{"formula": "CrN2W", "sg": "Cm, No. 8", "case": "Ni dopant on a Cr site (Ni(Cr)), 1 in every 8 substituted", "xc": "PBEsol+DMFT", "largest lasting moment of a d shell in the paramagnet [μB]": 2.671, "largest instantaneous moment of a d shell [μB]": 2.976}
{"formula": "B4Ca2CoRu3", "sg": "P-4m2, No. 115", "case": "N dopant on a B site (N(B)) (next to 4 Ru), 1 in every 16 substituted", "xc": "BEEF-vdW", "remark": "doubtful: it includes the strain energy of another functional's geometry", "substitution energy [eV]": 0.6}
{"formula": "LaRhSn", "sg": "P-62m, No. 189", "case": "(10-10) surface plane, 19.3 Å thick layer", "xc": "GGA-PBEsol", "density of states within about 0.2 eV of the Fermi level [states/eV per atom]": 0.720}
{"formula": "CdSbAsO5", "sg": "P-1", "xc": "GGA-PBEsol", "hole mass (harmonic mean over directions) [m_e]": 1.735, "median energy of the optical transitions [eV]": 6.775}
{"formula": "CdHg2S4Zn", "sg": "P3m1, No. 156", "case": "Ga dopant on a Cd site (Ga(Cd)), 1 in every 4 substituted", "xc": "vdW-DF3-opt2", "remark": "doubtful: it includes the strain energy of another functional's geometry", "substitution energy [eV]": 0.3}
{"formula": "Al7As2P4Sb", "sg": "R3m, No. 160", "case": "neutral P-site vacancy (V(P)) (site 3 of 4), 56-atom supercell, elemental reference states", "xc": "PET-OMat-S (machine-learned potential)", "formation energy [eV]": 3.9}
{"formula": "Mg6PtRh2", "sg": "P-3m1, No. 164", "xc": "MS-PBEl", "density of states within about 0.4 eV of the Fermi level [states/eV per atom]": 0.317}
{"formula": "Ca2Cl5Rb", "sg": "Immm, No. 71", "case": "(100) surface plane, 4.2 Å thick layer", "xc": "GGA-PBEsol", "theoretical band gap [eV]": 4.8}